At the r2SCAN meta-GGA level, AgCa₆In₂ in P4₂/mnm shows a shear modulus μ of 21 GPa and an elastic modulus (E) of 50 GPa. At the r2SCAN meta-GGA level, CrNiO₂ in C2/m shows a shear modulus μ of 67 GPa and an elastic modulus (E) of 179 GPa. At the r2SCAN+rVV10 level, thiospinel CoRh2S4 in Fd-3m shows a total magnetic moment per atom of 0.0 Bohr magnetons per atom. At the r2SCAN+rVV10 level, the (0 0 1) surface plane of F₄N₂O₂Zn in C2/m (remark: may be polar) shows a surface energy γ of 0.6 J/m2. At the r2SCAN meta-GGA level, CaCr₂O₇ in P2₁ shows a density of 2.24 g/cm3, an energy relative to competing phases of 36 meV atom⁻¹ and an atomisation energy per atom of 5.05 eV per atom. At the ensemble Monte Carlo (on r2SCAN's valleys corrected by HSE06) level, 1T-GeS₂ in P3̄m1 (bands: hse06, direction: fastest, kelvin: 300, field: 100, length: 50) shows a maximum electron drift velocity of 1.22 10⁷ cm/s, a field required for 90% of maximum electron velocity of 140 kV/cm, an electron velocity roll-off from the peak field E_p to 2E_p of 13 %, an electron drift velocity at 100 kV/cm of 0.93 10⁷ cm/s, an average electron energy at 100 kV/cm of 0.071 eV and an average electron velocity over the first 50 nm at 100 kV/cm of 0.89 10⁷ cm/s. At the HSE06 hybrid DFT level, BaCeO3 in R-3 shows a highest Γ-point phonon frequency without LO–TO splitting (HSE06) of 581 1/cm, a HSE06 I_IR of the most intense line of 2381 km/mol per formula unit, a HSE06 total integrated infrared absorption intensity per unit volume of 53.32 km/mol per Å³, a fraction of the total IR intensity in the strongest line (HSE06) of 49 % and a strongest IR-active phonon frequency from the HSE06 hybrid functional of 224 1/cm. According to r2SCAN+rVV10, InMgSbSe in Pmn2₁ has an average volume per atom of 30 A^3/atom. According to r2SCAN meta-GGA, CaCu₂Li₂S₈Si₂Sr in P1 has an average volume per atom of 20 A^3/atom. According to r2SCAN meta-GGA, Be₃O₈V₂ in C2 has a shear modulus μ of 67 GPa and an elastic modulus (E) of 169 GPa. At the r2SCAN+rVV10 level, AlH₆Y in R3̄m shows a total magnetic moment per atom of 0.0 Bohr magnetons per atom. According to r2SCAN meta-GGA, BC₂Si in P4̄m2 has a shear modulus μ of 129 GPa and an elastic modulus (E) of 331 GPa. At the r2SCAN meta-GGA level, Hf₂Nb₇TcV₂ in P4/mmm shows a maximum magnetic moment on an individual atom of 1.35 μB, a saturation magnetization of 0.00 T, an unsigned degree of spin polarisation at E_F of 0.00 % and a lowest energy among non-FM spin configurations, referenced to FM of -28.4 meV per magnetic atom. At the r2SCAN+rVV10 level, CuMg₂Se₆ in P2₁/c shows a reflectance difference between polarizations at 555 nm of 7 points. According to r2SCAN with the gap of HSE06, with independent particles, NNbO₃Ti in P2₁ has a film extinction coefficient at 532 nm of 0.00 and a n_film(532 nm) of 2.87. At the r2SCAN, from the Fermi surface level, BiY₅Zn₂ in I4/mcm shows a ⟨ω_p⟩ of 1.75 eV.